DFT results

When B3O6Sb (space group C2) (wavelength: 546) is calculated with HSE06 with independent particles, the α at 546 nm based on the HSE06 electronic structure is 0 per μm, the electronic contribution to the relative permittivity from HSE06 bands at the independent-particle level is 3.16 and the Abbe number νd calculated with HSE06 bands is 42.7.